First-principles data

Formula & System & Theory & Remark & Result \\
\hline
gaseous PtCl2(cod) & name: dichloro(1,5-cyclooctadiene)platinum & binary-encounter-Bethe (BEB) theory on G0W0 levels//ωB97X-D3(BJ) & not checked against measurements & 10 eV total electron ionisation (EI) cross-section 0.348 Å²; 12 eV total electron ionisation (EI) cross-section 2.15 Å²; 15 eV total electron ionisation (EI) cross-section 6.39 Å²; 20 eV total electron ionisation (EI) cross-section 14.0 Å²; 30 eV total electron ionisation (EI) cross-section 24.8 Å²; 50 eV total electron ionisation (EI) cross-section 33.3 Å² \\
gaseous GeCl3(StBu) & name: (tert-butanethiolato)trichlorogermane & binary-encounter-Bethe (BEB) theory on G0W0 levels//ωB97X-D3(BJ) & not checked against measurements & 10 eV total electron ionisation (EI) cross-section 0.0366 Å²; 12 eV total electron ionisation (EI) cross-section 0.572 Å²; 15 eV total electron ionisation (EI) cross-section 3.79 Å²; 20 eV total electron ionisation (EI) cross-section 10.6 Å²; 30 eV total electron ionisation (EI) cross-section 20.0 Å²; 50 eV total electron ionisation (EI) cross-section 27.2 Å² \\
gaseous PH2(iPr) & name: isopropylphosphine & binary-encounter-Bethe (BEB) theory on G0W0 levels//ωB97X-D3(BJ) & not checked against measurements & 10 eV total electron ionisation (EI) cross-section 0.0965 Å²; 12 eV total electron ionisation (EI) cross-section 0.547 Å²; 15 eV total electron ionisation (EI) cross-section 2.03 Å²; 20 eV total electron ionisation (EI) cross-section 5.24 Å²; 30 eV total electron ionisation (EI) cross-section 9.76 Å²; 50 eV total electron ionisation (EI) cross-section 13.1 Å² \\
gaseous TeCl(NEt2) & name: chloro(diethylamido)tellurium & binary-encounter-Bethe (BEB) theory on G0W0 levels//ωB97X-D3(BJ) & not checked against measurements & 10 eV total electron ionisation (EI) cross-section 0.722 Å²; 12 eV total electron ionisation (EI) cross-section 1.76 Å²; 15 eV total electron ionisation (EI) cross-section 4.59 Å²; 20 eV total electron ionisation (EI) cross-section 9.88 Å²; 30 eV total electron ionisation (EI) cross-section 17.1 Å²; 50 eV total electron ionisation (EI) cross-section 22.5 Å² \\
gaseous FeF & name: iron monofluoride & binary-encounter-Bethe (BEB) theory on G0W0 levels//ωB97X-D3(BJ) & not checked against measurements; a ground state's spin is unsure & 10 eV total electron ionisation (EI) cross-section 0.237 Å²; 12 eV total electron ionisation (EI) cross-section 0.516 Å²; 15 eV total electron ionisation (EI) cross-section 1.02 Å²; 20 eV total electron ionisation (EI) cross-section 2.05 Å²; 30 eV total electron ionisation (EI) cross-section 3.40 Å²; 50 eV total electron ionisation (EI) cross-section 4.58 Å² \\
gaseous MgCp(OSiMe3) & name: (cyclopentadienyl)(trimethylsiloxo)magnesium & binary-encounter-Bethe (BEB) theory on Hartree-Fock orbitals with an ωB97M-V threshold & not checked against measurements & 10 eV total electron ionisation (EI) cross-section 0.346 Å²; 12 eV total electron ionisation (EI) cross-section 1.40 Å²; 15 eV total electron ionisation (EI) cross-section 3.61 Å²; 20 eV total electron ionisation (EI) cross-section 9.45 Å²; 30 eV total electron ionisation (EI) cross-section 17.8 Å²; 50 eV total electron ionisation (EI) cross-section 24.7 Å² \\
gaseous Si(SiMe3)F2 & name: difluoro(trimethylsilyl)silicon & binary-encounter-Bethe (BEB) theory on G0W0 levels//ωB97X-D3(BJ) & not checked against measurements & 10 eV total electron ionisation (EI) cross-section 0.242 Å²; 12 eV total electron ionisation (EI) cross-section 0.656 Å²; 15 eV total electron ionisation (EI) cross-section 2.02 Å²; 20 eV total electron ionisation (EI) cross-section 5.91 Å²; 30 eV total electron ionisation (EI) cross-section 11.7 Å²; 50 eV total electron ionisation (EI) cross-section 16.5 Å² \\
gaseous WSF2 & name: difluorosulfidotungsten & binary-encounter-Bethe (BEB) theory on G0W0 levels//ωB97X-D3(BJ) & not checked against measurements & 10 eV total electron ionisation (EI) cross-section 0.268 Å²; 12 eV total electron ionisation (EI) cross-section 0.812 Å²; 15 eV total electron ionisation (EI) cross-section 2.17 Å²; 20 eV total electron ionisation (EI) cross-section 4.40 Å²; 30 eV total electron ionisation (EI) cross-section 7.65 Å²; 50 eV total electron ionisation (EI) cross-section 10.2 Å² \\
gaseous IrH2Cl2 & name: dichlorodihydridoiridium & binary-encounter-Bethe (BEB) theory on G0W0 levels//ωB97X-D3(BJ) & not checked against measurements & 10 eV total electron ionisation (EI) cross-section 0.0619 Å²; 12 eV total electron ionisation (EI) cross-section 0.509 Å²; 15 eV total electron ionisation (EI) cross-section 2.34 Å²; 20 eV total electron ionisation (EI) cross-section 5.87 Å²; 30 eV total electron ionisation (EI) cross-section 10.3 Å²; 50 eV total electron ionisation (EI) cross-section 13.6 Å² \\
gaseous IrOBr & name: bromooxoiridium & binary-encounter-Bethe (BEB) theory on Hartree-Fock orbitals with an ωB97M-V threshold & not checked against measurements & 10 eV total electron ionisation (EI) cross-section 0.00476 Å² \\
gaseous As(SiMe3)Cl2 & name: dichloro(trimethylsilyl)arsine & binary-encounter-Bethe (BEB) theory on G0W0 levels//ωB97X-D3(BJ) & not checked against measurements & 10 eV total electron ionisation (EI) cross-section 0.232 Å²; 12 eV total electron ionisation (EI) cross-section 1.01 Å²; 15 eV total electron ionisation (EI) cross-section 3.93 Å²; 20 eV total electron ionisation (EI) cross-section 9.92 Å²; 30 eV total electron ionisation (EI) cross-section 17.8 Å²; 50 eV total electron ionisation (EI) cross-section 23.5 Å² \\
gaseous FeF(CO)4 & name: tetracarbonylfluoroiron & binary-encounter-Bethe (BEB) theory on Hartree-Fock orbitals with an ωB97M-V threshold & not checked against measurements; its ionization threshold is unsure & 10 eV total electron ionisation (EI) cross-section 0.209 Å²; 12 eV total electron ionisation (EI) cross-section 0.430 Å²; 15 eV total electron ionisation (EI) cross-section 0.792 Å²; 20 eV total electron ionisation (EI) cross-section 2.20 Å² \\
gaseous In(acac) & name: (acetylacetonato)indium & binary-encounter-Bethe (BEB) theory on G0W0 levels//ωB97X-D3(BJ) & not checked against measurements & 10 eV total electron ionisation (EI) cross-section 0.516 Å²; 12 eV total electron ionisation (EI) cross-section 1.46 Å²; 15 eV total electron ionisation (EI) cross-section 3.34 Å²; 20 eV total electron ionisation (EI) cross-section 7.47 Å²; 30 eV total electron ionisation (EI) cross-section 13.6 Å²; 50 eV total electron ionisation (EI) cross-section 19.0 Å² \\
gaseous SnMe3(OAc) & name: (acetato)trimethyltin & binary-encounter-Bethe (BEB) theory on Hartree-Fock orbitals with an ωB97M-V threshold & not checked against measurements & 10 eV total electron ionisation (EI) cross-section 0.0246 Å² \\
gaseous CuH(dmap) & name: (1-dimethylamino-2-propoxo)hydridocopper & binary-encounter-Bethe (BEB) theory on Hartree-Fock orbitals with an ωB97M-V threshold & not checked against measurements & 10 eV total electron ionisation (EI) cross-section 0.220 Å²; 12 eV total electron ionisation (EI) cross-section 0.740 Å² \\
gaseous RuH2(PF3)2 & name: dihydridobis(trifluorophosphine)ruthenium & binary-encounter-Bethe (BEB) theory on Hartree-Fock orbitals with an ωB97M-V threshold & not checked against measurements & 10 eV total electron ionisation (EI) cross-section 0.105 Å² \\